DFT results

CdBeSi2As4 (#82), (101) slab, top layer Cd, then As by DFT (r2SCAN) => electron work function 4.7 eV
413 MAX phase Ti4AlN3, (10-10) slab, top layer AlTi2N2, then Ti4N2 by DFT (r2SCAN) => electron work function 4.1 eV
GaAu4 (#65), (010) slab, top layer 2 Au, then Ga by DFT (r2SCAN) => electron work function 4.8 eV
Zn5Dy (#191), (10-11) slab, top layer Zn, then DyZn2 by DFT (r2SCAN) => electron work function 4.2 eV
LuCuAs2 (P4/nmm), (001) surface, ending in half a plane of As over Lu by DFT (r2SCAN) => electron work function 5.1 eV
TaNbB (Cmcm), (110) surface, ending in Nb over Ta by DFT (r2SCAN) => electron work function 3.4 eV
C15 Ir2Gd, (100) slab, top layer 2 Ir, then Gd by DFT (r2SCAN) => electron work function 4.7 eV
In2IrNd (#63), (010) slab, top layer Nd, then 2 In by DFT (r2SCAN) => electron work function 3.1 eV